The reaction Ge-O-H* + Ti(OMe)4 → Ge-O-Ti(OMe)3* + MeOH (next cycle's ligand exchange; following O-H* + GeCl4 → O-GeCl3* + HCl and then O-GeCl3* + H2O → O-GeCl2(OH)* + HCl and then O-GeCl2(OH)* + H2O → O-GeCl(OH)2* + HCl and then O-GeCl(OH)2* + H2O → O-Ge(OH)3* + HCl; the grafted Ge is bonded to one O of the surface) on α-cristobalite SiO₂(101) with a single-silanol surface concentration of 4.9 × 10¹⁴ cm⁻² (1.63 nm² supercell) was studied in r²SCAN+rVV10 (remark: this method missed its lab check on barriers), where its ΔE‡ relative to the adsorbed reactants equals 0.58 eV, its ΔE‡ relative to separated reactants equals -1.01 eV, its back-reaction barrier from the surface-bound products equals 0.50 eV and its overall barrier E_b (biggest climb from any state to a downstream state, up to and including desorption) equals 0.85 eV.